Simulation summary

When W2Re2TeSSe6 (Pm) is calculated with SevenNet-l3i5 (machine-learned potential) (remark: doubtful: it includes the strain energy of another functional's geometry), the energy of mixing from WReSSe3 and WReTeSe3 in the Pmn21 structure is 2.927 meV/atom.